## TiV2Ge [P42/mmc]
DFT (r2SCAN) results
average volume per atom: 14.6 A^3/atom

## Zn2InCrS5 [P3m1, no. 156]
r²SCAN+rVV10 results
average volume per atom: 19.8 A^3/atom

## InSn3Sb [R-3m, no. 166]
r²SCAN+rVV10 results
average volume per atom: 34.9 A^3/atom

## AgMg2AlSe4 [I-42m, no. 121]
r²SCAN+rVV10 results
average volume per atom: 25.2 A^3/atom

## Co3Ni3C [P-3m1]
DFT (r2SCAN) results
average volume per atom: 10.7 A^3/atom

## CuZnNiO3 [Cm, no. 8]
r²SCAN+U results
average volume per atom: 10.4 A^3/atom

## MnCH3PO3·H2O [Pnma, no. 62]
r²SCAN+rVV10 results
average volume per atom: 9.8 A^3/atom

## ScNi2Pd4 [Pmma]
DFT (r2SCAN) results
average volume per atom: 14.1 A^3/atom

## La2Fe3Sn5 [C2/m, no. 12]
DFT (r2SCAN) results
average volume per atom: 22.8 A^3/atom

## ZnAu3GaSe4 [P1, no. 1]
r²SCAN+rVV10 results
average volume per atom: 24.1 A^3/atom

## FePd3B [Pm-3m, no. 221]
DFT (r2SCAN) results
average volume per atom: 14.0 A^3/atom

## Mg3W5Ag2 [Imma]
DFT (r2SCAN) results
average volume per atom: 16.9 A^3/atom